Q: What does DFT-r2SCAN give for intermetallic ScAu2In2 (space group Pmmn)?
A: The ħω_p is 4.17 eV, the root-mean-square Fermi velocity is 7.69 ×10⁵ m/s, the interconnect figure of merit ρλ is 23.4 ×10⁻¹⁶ Ω m², the minimum plasma frequency is 2.02 eV, the largest principal value of ωp is 5.19 eV and the ρλ product along the best axis is 15.5 ×10⁻¹⁶ Ω m².